Computed values

- RbHSO4 in P21/c: r²SCAN B/G ratio 2.44, longitudinal wave velocity 3.24 km/s, v_t 1.67 km/s, average sound velocity 1.87 km/s, characteristic Debye temperature Θ 227 K, amorphous limit of the lattice thermal conductivity 0.61 W/m·K
- Nb12In3Al in Pmmm: r²SCAN unscreened Drude plasma frequency ħω_p 3.20 eV, lowest of the three principal unscreened plasma energies 3.11 eV, lowest plasmon frequency 18.80 eV, localized surface plasmon resonance quality factor −ε_1/ε_2 at 633 nm 0.11, solar-weighted absorptance of an optically thick sample 37 %, luminous transmittance of a 10 nm thick film 19 %
- Am2O2I in C2/m: r²SCAN net magnetization 2.60 μB/atom
- YMgRh4Al2 in P4/mmm: r²SCAN calculated band gap 0.00 eV
- C13H10Cl2N2O in C2/c: r2SCAN+rVV10 zz component of the O electric-field-gradient tensor in its principal axis system -12.6 ×10²¹ V/m², (V_xx − V_yy)/V_zz at the O site 0.83, abs(C_Q) for O 7.79 MHz, maximum oxygen nuclear quadrupole resonance (NQR) frequency 2.12 MHz, zz component of the N electric-field-gradient tensor in its principal axis system -8.93 ×10²¹ V/m², (V_xx − V_yy)/V_zz at the N site 0.30
- Rh2GeSb in P2_1/m: r²SCAN elastic stiffness constant C44 74.9 GPa, elastic stiffness constant C55 94.2 GPa, elastic stiffness constant C66 90.6 GPa, elastic stiffness constant C15 11.1 GPa, elastic stiffness constant C25 8.3 GPa, elastic stiffness constant C35 -10.6 GPa
- 2H delafossite AgAlO2: r2SCAN shifted to the HSE06 gap long-wavelength limit of the optical refractive index n_∞ 2.18, optical dielectric constant 4.77, real refractive index (589 nm) 2.27, long-wavelength refractive-index anisotropy 0.079, birefringence at 589 nm 0.107, ν_d 19
- Ba3In2O4S2 in I4/mmm: r²SCAN E(VB) − E(VB−1) 0.00 eV
- BaMg2IrZn in P4/mmm: r²SCAN mean atoms-in-molecules (AIM) charge on Ba 1.15 e, mean atoms-in-molecules (AIM) charge on Mg 1.27 e, mean atoms-in-molecules (AIM) charge on Ir -3.57 e, mean atoms-in-molecules (AIM) charge on Zn -0.12 e
- Sr2NiIr3Ga4 in P-4m2: r²SCAN ε″ (interband, 0.5 eV) 64, ε″ (interband, 0.75 eV) 49, ε″ (interband, 1 eV) 43, ε″ (interband, 1.25 eV) 32, ε″ (interband, 1.5 eV) 27, ε″ (interband, 2 eV) 20
- CrAmOS2 in C2/m: HSE calculated smallest direct gap 1.56 eV
- MgNi3Si2 in P63/mmc: r²SCAN ΔH_f -0.47 eV/atom
- C20H10N4O2 in P-1: r2SCAN+rVV10 C 2p orbital occupancy per atom 2.6, occupied C 2p band center relative to the valence band maximum -5.60 eV, H 1s orbital occupancy per atom 0.6, occupied H 1s band center relative to the valence band maximum -6.67 eV, O 2p orbital occupancy per atom 4.6, occupied O 2p band center relative to the valence band maximum -4.21 eV
- NaGaH4 in Cmcm: r²SCAN abs(C_Q) for Ga 5.99 MHz, maximum gallium nuclear quadrupole resonance (NQR) frequency 3.29 MHz
- In2Ti2O7 in C2/m: r²SCAN volume per atom 13.7 Å^3/atom
- La2IrO6 in P21/c: r²SCAN volume per atom 14.7 Å^3/atom
- Sc2TiPd5 in Pbam: r²SCAN lightness in the CIE L*a*b* color space 75, colour parameter a* 0.00, b* (CIELAB color) 2, chroma in the CIE L*a*b* colour space 2
- MnZn6Ga2 in C2/m: r²SCAN Mn 3d projected DOS at the Fermi level (states/eV per Mn atom) 0.49, Zn 3d projected DOS at the Fermi level (states/eV per Zn atom) 0.008, Ga 4s projected DOS at the Fermi level (states/eV per Ga atom) 0.066, Ga 4p projected DOS at the Fermi level (states/eV per Ga atom) 0.27
- Lu6NpO12 in R-3: r²SCAN distance to the convex hull 0.0 meV atom⁻¹, atomization energy per atom 7.14 eV/atom, calculated density 9.75 g/cm³, ΔH_f (incl. SOC) -3.759 eV/atom
- C5H14N2O7Se2V in P2_1: r2SCAN+rVV10 net magnetization 0.03 μB/atom
- Ti5Ru6Sn in Immm: r²SCAN lightness in the CIE L*a*b* color space 81, colour parameter a* -1, b* (CIELAB color) -1, chroma in the CIE L*a*b* colour space 1
- MgMnTeO6 in P-31c: r2SCAN+U mean atoms-in-molecules (AIM) charge on Mg 1.79 e, mean atoms-in-molecules (AIM) charge on Mn 2.02 e, mean atoms-in-molecules (AIM) charge on Te 3.44 e, mean atoms-in-molecules (AIM) charge on O -1.21 e
- Y3Rh8Bi in R3m: r²SCAN average Bader volume of Y 14.4 Å3, average Bader volume of Rh 18.3 Å3, average Bader volume of Bi 21.8 Å3
- Ba3La3MgSe8 in R-3m: r2SCAN+rVV10 ΔH_f -2.16 eV/atom
- Sr6Ag2Ga in Fmmm: r²SCAN elastic stiffness constant C44 11.7 GPa, elastic stiffness constant C55 21.1 GPa, elastic stiffness constant C66 11.2 GPa
- Pa3IBr7 in P3m1: r2SCAN+rVV10 magnetization 0.17 T
- Li2(OH)Cl in Pnma: r²SCAN elastic stiffness constant C44 11.6 GPa, elastic stiffness constant C55 9.6 GPa, elastic stiffness constant C66 8.7 GPa
- KZnAsTe3 in P21/m: r2SCAN+rVV10 ΔH_f -0.51 eV/atom
- C12H18BrN4O3Re in P-1: r2SCAN+rVV10 C 2p orbital occupancy per atom 2.7, occupied C 2p band center relative to the valence band maximum -5.17 eV, O 2p orbital occupancy per atom 4.5, occupied O 2p band center relative to the valence band maximum -5.58 eV, Br 4p orbital occupancy per atom 5.7, occupied Br 4p band center relative to the valence band maximum -0.44 eV
- TlCu5V3O13 in P-1: r²SCAN nearest-neighbour bond length d(V–O) 1.66 Å, nearest-neighbour bond length d(Cu–O) 1.87 Å, nearest-neighbour bond length d(Tl–O) 2.77 Å
- Mg2In3Ga2 in P-1: r²SCAN reflectivity at 450 nm 78 %, reflectivity at 550 nm 78 %, reflectivity at 633 nm 77 %, reflectivity at 650 nm 77 %
- PdPtBi4 in P4/mmm: r2SCAN+rVV10 lightness in the CIE L*a*b* color space 79, colour parameter a* 2, b* (CIELAB color) -6, chroma in the CIE L*a*b* colour space 6